Calculated properties

At the DFT (PBEsol) level, a tin substitutional on tantalum in Zr2TaRh in P4/mmm (1 in 8) shows a density of states within about 0.4 eV of the Fermi level of 0.899 states/eV per atom.
According to r2SCAN+D3(BJ)-ATM, Nb2Mo2S7Se in Pm has a density of states within about 0.4 eV of the Fermi level of 0.488 states/eV per atom.
According to r2SCAN+rVV10, a neutral native nickel interstitial in Y2Ni2Te in P-6m2 (35-atom cell) has a density of states within about 0.4 eV of the Fermi level of 0.798 states/eV per atom.
According to r2SCAN meta-GGA, an iron substitutional on ruthenium in Ta3Ru in P4/mmm (1 in 8) has a density of states within about 0.4 eV of the Fermi level of 0.506 states/eV per atom, a spin polarisation near the Fermi level of 6.78 %, a net spin moment of the cell of 1.044 μB and a largest spin moment on one atom of 1.884 μB.
At the r2SCAN meta-GGA level, Ti substituting for Mo (site 2 of 3) in NbVMo6 in P4/mmm (1 in 24) shows a density of states within about 0.4 eV of the Fermi level of 0.565 states/eV per atom.
According to r2SCAN meta-GGA, the neutral hydrogen interstitial in La2PTe in R-3m (28-atom cell) has a density of states within about 0.4 eV of the Fermi level of 0.371 states/eV per atom.
At the DFT (PBEsol) level, Sc3IrGa5 in P31m shows a density of states within about 0.4 eV of the Fermi level of 0.373 states/eV per atom.
According to DFT-LDA, Hf3Pb in Pm-3m has a density of states within about 0.4 eV of the Fermi level of 1.092 states/eV per atom.
According to r2SCAN+rVV10, an antimony substitutional on gold in L12 AuCu3 (1 in 8) has a density of states within about 0.4 eV of the Fermi level of 0.281 states/eV per atom.
At the DFT (PBEsol) level, a neutral N vacancy (site 2 of 4) in Ti5NbC2N4 in P3m1 (48-atom cell) shows a density of states within about 0.4 eV of the Fermi level of 0.344 states/eV per atom.
According to HISS, a silicon substitutional on carbon in TiNb4C4 in I4/m (1 in 16) has a density of states within about 0.4 eV of the Fermi level of 0.273 states/eV per atom.
At the DFT-LDA level, Ni3In in Pm-3m shows a density of states within about 0.4 eV of the Fermi level of 1.232 states/eV per atom, a spin polarisation near the Fermi level of -22.29 % and a largest spin moment on one atom of 0.218 μB.
According to r2SCAN+SOC, PtNi3Al4 in I4/mmm has a density of states within about 0.4 eV of the Fermi level of 0.429 states/eV per atom.
According to SCAN+rVV10, IrPt2 in P-3m1 has a density of states within about 0.4 eV of the Fermi level of 1.291 states/eV per atom.
At the EV93 level, a neutral boron-on-carbon antisite in YPdBC in P4/nmm (32-atom cell) shows a density of states within about 0.4 eV of the Fermi level of 0.216 states/eV per atom.
At the DFT-LDA level, a neutral tungsten-on-molybdenum antisite in Zr2WMo3 in R-3m (24-atom cell) shows a density of states within about 0.4 eV of the Fermi level of 0.609 states/eV per atom.